Computed values

Within r2SCAN with half a core hole, the mean spectrum of 64 random O atoms in amorphous InGaZnO4 of low density (5.24 g/cm³) (defect-free, 1 eV broadening, energy scale calibrated to ZnO's measured peak) (remark: such values missed their lab check; a learned potential made the glass) is found to have an onset of the O K-edge absorption (where the cross-section reaches 0.25 Mb) of 531.98 eV, a centroid of the O K-edge absorption (over 528 to 548 eV) of 538.85 eV and a peak energy of the O K-edge absorption (the only peak) of 536.8 eV.